Simulation summary

Within r²SCAN+rVV10, the reaction Si-CH3 + H2O → Si-OH + CH4 of one molecule with one Si-CH3 bond in Si₂₇C₁₈O₄₅H₅₄ supercell representing low-k OSG (SiCOH) with 2 terminal methyls per 3 Si (for one 1.83 Å Si–C bond selected for low transition-state energy, attacked Si coordinated by 3 O and 1 C, leaving C by 3 H and 1 Si, at 110°, 111° and 113° to the breaking bond) (remark: the glass is a bond-switching model) is found to have a ZPE correction to the energy of the unreacted molecule next to the bond (relative to the free gas and bare glass) of 0.08 eV, a ΔE_ZPE at the TS (vs. free gas + empty glass) of -0.03 eV and a zero-point vibrational energy correction to ΔE_rxn (from the separated molecule and glass, by-product taken out to the gas phase) of 0.03 eV. Within r²SCAN+rVV10, the reaction Si-O + H2O → Si-OH + H-O of one molecule with one Si-O bond in amorphous SiO2 of low density (at one 1.63 Å bond picked as typical, with the attacked Si bonded to 4 O, and the leaving O to 2 Si at an angle of 136° to the bond) (remark: the glass is a bond-switching model) is found to have a ZPE correction to the energy of the unreacted molecule next to the bond (relative to the free gas and bare glass) of 0.12 eV, a ΔE_ZPE at the TS (vs. free gas + empty glass) of 0.03 eV and a reaction-energy zero-point correction ΔZPE (free gas and pristine glass as reference) of 0.09 eV.